| Crystal | Symmetry | Case | Functional | Remark | Result |
|---|---|---|---|---|---|
| Sc2HfB6 | P6/mmm | (10-10) surface, 14.1 Å film | PBEsol | - | average DOS within approximately ±0.2 eV of the Fermi level 0.291 states/eV per atom |
| DyAgTe2 | P-421m | (100) surface, 3.5 Å film | PBEsol+SOC | - | average DOS within approximately ±0.2 eV of the Fermi level 1.569 states/eV per atom; largest single-site spin moment (m_max) 4.415 μB; maximum on-site orbital magnetic moment (absolute value) 2.941 μB |
| SrAgIn2 | R-3m, #166 | - | optPBE-vdW | - | average DOS within approximately ±0.2 eV of the Fermi level 0.474 states/eV per atom; Fermi-surface average of v_F 5.770 10⁵ m/s; Hill-averaged shear modulus G_H 16.37 GPa; modulus of elasticity (Hill average) 42.59 GPa; C11 72.68 GPa; C12 26.90 GPa |
| HfTaC2 | P4/nmm | (110) surface, 11.3 Å film | PBEsol | doubtful | average DOS within approximately ±0.2 eV of the Fermi level 0.283 states/eV per atom |
| Ag | - | - | HSE06 | - | average DOS within approximately ±0.2 eV of the Fermi level 0.232 states/eV per atom; Fermi-surface average of v_F 16.24 10⁵ m/s |
| Zr2TiSi2 | P4/mbm | (100) surface, 13.6 Å film | r²SCAN | - | average DOS within approximately ±0.2 eV of the Fermi level 0.960 states/eV per atom |
| TiCu2Al4 | R3m, #160 | (11-20) face, 7.0 Å film | HSE06 | - | average DOS within approximately ±0.2 eV of the Fermi level 0.355 states/eV per atom |
| Ag3Cu | P4/nmm, #129 | (100) face, 4.3 Å film | r²SCAN | - | average DOS within approximately ±0.2 eV of the Fermi level 0.265 states/eV per atom |